Calculated properties

trigonal ScVBr6 in P-31m by r²SCAN → net magnetization 0.25 μB per atom
L21 Ni2MnGa, +1.5% uniaxial deformation along [111], cell otherwise fixed by GGA-PBE → net magnetization 1.02 μB per atom [lab value: unstrained Ni2MnGa (Fm-3m): saturation moment per atom 1 μB (bulk samples)]
Ga2MnGeTe5 in P3m1 by HSE03 → net magnetization 0.45 μB per atom
monoclinic Nb4MnC2S4 in P2/m, +3% [100] uniaxial strain by WC → net magnetization 0.18 μB per atom
hexagonal TiSTe in P-6m2 by DFT-LDA → net magnetization 0.00 μB per atom
orthorhombic MnNiCl4 in Cmmm, +1.5% shear deformation between [001] and [010] by PW91 → net magnetization 0.50 μB per atom
orthorhombic CoMoSi4 in Cmmm by GGA-PBEsol → net magnetization 0.11 μB per atom
monoclinic CsLiMn3O6 in C2 by r²SCAN+rVV10 → net magnetization 0.27 μB per atom